Simulation summary

PBE+D3(BJ) run on tetragonal Na2FCl (P4/mmm) finished: computed direct band gap = 5.232 eV
GGA-PBEsol run on tetragonal WVO5 (I4mm), pressure: 4.5 GPa finished: lattice parameter along the a axis = 5.070 Å, c = 8.704 Å, theoretical density = 4.673 g/cc, average distance from each atom to its closest neighbor = 1.794 Å, minimum distance from V to its nearest neighbors = 1.759 Å, first-shell V bond distance (max.) = 1.809 Å
PET-OMat-S+D3(BJ) (machine-learned potential) run on orthorhombic ordered Ge0.5Si0.5O2 (Cmmm), +1% biaxial strain parallel to (001) finished: volume = 8.8 Å3/atom
LAK run on wurtzite cadmium(II) telluride (P63mc) finished: bulk modulus B0 = 37 GPa; vs experimental value: CdTe (F-43m): bulk modulus 42.1 GPa
GGA-PBE run on rhombohedral Au4BeO6 (R-3m), with the lattice vectors of BeCu4O6 finished: computed E_gap = 0.00 eV
PBE+SOC run on SnZrSe4, isolated sheet finished: density of states N(E) averaged over approximately EF ± 0.2 eV = 0.198 states/eV per atom
GGA-PBEsol run on Ti3AlC (Pm-3m) finished: enthalpy of formation = -0.64 eV per atom
PW91 run on orthorhombic Cd3PBi (Cmme) (remark: doubtful) finished: density of states N(E) averaged over approximately EF ± 0.2 eV = 0.331 states/eV per atom